DFT results

At the vdW-DF level, Nb2CSi [Pmmn, No. 59] shows a DOS near EF (about ±0.2 eV) of 0.595 states/eV per atom.
According to GGA-PBEsol, pyrochlore Cd2Ta2O7 (+4.5% [001]/[110] shear strain) has a mean nearest-neighbour distance of 2.037 angstrom, a shortest Cd–neighbor distance in the first coordination shell of 2.214 angstrom and a longest Cd bond length in the first coordination shell of 2.288 angstrom.
According to optB88-vdW, IrCu3Al8 [C2, No. 5] has a DOS near EF (about ±0.4 eV) of 0.351 states/eV per atom.
At the rigid-ion Morse (force field) level, cubic CaZrO3 [Pm-3m, No. 221] (under 1.5 GPa) (remark: without LO-TO splitting) shows a highest optical phonon frequency at Γ of 943 cm-1.
At the r2SCAN meta-GGA level, BaSrHf2O6 [P4/mmm, No. 123] shows a computed lowest direct bandgap of 4.106 eV.
At the PET-OMat-S (machine-learned potential) level, Sr2CoVO6 [P4/mmm] shows an incompressibility of 123 GPa.
At the optB88-vdW level, HfTiN2 [P-6m2, No. 187] shows a DOS near EF (about ±0.2 eV) of 0.283 states/eV per atom and a mean magnitude of the group velocity on the Fermi surface of 4.719 10⁵ m/s.
At the r2SCAN meta-GGA level, BaCu3V4O12 [R-3, No. 148] shows a net magnetization of 0.05 μB per atom.
At the EAM (force field) level, PtAg3 [Pm-3m, No. 221] ((001) plane strained biaxially by +2.25%) shows an elastic strain energy of 5.244 meV/atom and a mean biaxial stress (tension positive) of 2.146 GPa.
At the r2SCAN+rVV10 level, GeBi2Ga2Te7 [P3m1] (at 6 GPa) (remark: doubtful: the average over energy may be far from the value at the Fermi level itself, and can even change the other way) shows a DOS near EF (about ±0.4 eV) of 0.292 states/eV per atom.
At the PBE+D3(BJ) level, CaHg2P2 [I4/mmm, No. 139] shows a DOS near EF (about ±0.2 eV) of 0.407 states/eV per atom.
According to HSEsol, VCuI2F [P2/m, No. 10] (using the VCuBr2F cell parameters) has a net magnetization of 0.60 μB per atom.